First-principles data

crystal  system  functional  remark  equilibrium charge state at EF = E_VBM of Si [e]  stable defect charge at the n-type limit of the Si gap (EF = E_CBM) [e]
H_i close to the Si(110)–SiO2 boundary  depth of 5.2 Å in amorphous SiO2 from interface 2, 1 O neighbor(s) in charge state +1, 1 Si neighbor(s) in charge state -1  TASK  one site in one model; shallow levels aren't counted; its depth differs with its charge  1  -1